{"compound": "ZnSiN2", "space_group": "No. 160", "method": "GGA-PBEsol", "theoretical minimum vertical band gap [eV]": 0.718}
{"compound": "cubic perovskite CsCaBr3", "method": "PBE0", "theoretical minimum vertical band gap [eV]": 6.689}
{"compound": "Ba2Ca2P2O", "space_group": "I4/mmm", "system": "on the lattice of Ba2Ca2As2O", "method": "HSE06", "theoretical minimum vertical band gap [eV]": 1.319}
{"compound": "NaY2AgSe4", "space_group": "No. 10", "method": "r²SCAN", "theoretical minimum vertical band gap [eV]": 2.384}
{"compound": "InAl2N3", "space_group": "No. 119", "system": "+3% strain along the [110] axis, no transverse cell relaxation", "method": "WC", "theoretical minimum vertical band gap [eV]": 1.666}
{"compound": "Cu2CdSiSTe2Se", "space_group": "No. 8", "system": "shear strain of +3.6% between the [100] and [010] directions", "method": "evGW0@r2SCAN", "theoretical minimum vertical band gap [eV]": 0.977}
{"compound": "Cu2ZnIn2Se3S2", "space_group": "No. 8", "method": "HSE06", "theoretical minimum vertical band gap [eV]": 1.095, "hole effective mass (harmonic mean over directions) [m_e]": 0.377}
{"compound": "KRbTl2O2", "space_group": "Cm", "system": "-2.4% biaxial strain in the (010) plane", "method": "TPSSh", "theoretical minimum vertical band gap [eV]": 2.418}
{"compound": "HgZnSSe", "space_group": "No. 156", "system": "+3% equibiaxial strain in (0001), other strain components zero", "method": "HSE06", "theoretical minimum vertical band gap [eV]": 0.758}
{"compound": "KMgCuS2", "space_group": "P2/c", "method": "DD-RSH-CAM", "theoretical minimum vertical band gap [eV]": 4.961}
{"compound": "Tl2SnPbBr6", "space_group": "R3", "method": "GGA-PBEsol", "theoretical minimum vertical band gap [eV]": 1.766}
{"compound": "cubic perovskite CaSnO3", "method": "PBEsol+D3", "theoretical minimum vertical band gap [eV]": 2.454}
{"compound": "Ca3PBr3", "space_group": "Pm-3m", "method": "r²SCAN", "theoretical minimum vertical band gap [eV]": 2.003}
{"compound": "Be5MgS4Te2", "space_group": "No. 156", "method": "HSE06", "theoretical minimum vertical band gap [eV]": 2.472, "hole effective mass (harmonic mean over directions) [m_e]": 0.347}
{"compound": "CdHg3ZnSe5", "space_group": "No. 44", "system": "2 GPa", "method": "r2SCAN0", "theoretical minimum vertical band gap [eV]": 1.413}
{"compound": "Rb2MgH4", "space_group": "No. 139", "system": "lattice parameters set to Cs2MgH4 values", "method": "DD-RSH-CAM", "theoretical minimum vertical band gap [eV]": 5.872}
{"compound": "ScGaAl2N4", "space_group": "No. 25", "system": "+4.5% equibiaxial strain in (001), other strain components zero", "method": "GGA-PBEsol", "theoretical minimum vertical band gap [eV]": 2.629}
{"compound": "Cd3Mg3S4Se2", "space_group": "No. 156", "method": "HSE06", "theoretical minimum vertical band gap [eV]": 2.777, "hole effective mass (harmonic mean over directions) [m_e]": 0.626}
{"compound": "TlSbF4", "space_group": "No. 5", "method": "rSCAN", "theoretical minimum vertical band gap [eV]": 4.395}
{"compound": "Cd2MgHg2ZnS6", "space_group": "No. 8", "method": "SCAN", "theoretical minimum vertical band gap [eV]": 1.137}
{"compound": "InAl2As3", "space_group": "No. 44", "method": "SCAN", "theoretical minimum vertical band gap [eV]": 1.481}
{"compound": "Be2Cd2SeTe3", "space_group": "No. 42", "method": "PBEsol+D3(BJ)", "theoretical minimum vertical band gap [eV]": 1.251}
{"compound": "CsNaSeF6", "space_group": "No. 149", "system": "+2% equibiaxial strain in (0001), other strain components zero", "method": "HSE06", "theoretical minimum vertical band gap [eV]": 5.806}
{"compound": "MgGe2S2Se", "space_group": "Immm", "method": "r²SCAN", "theoretical minimum vertical band gap [eV]": 1.024}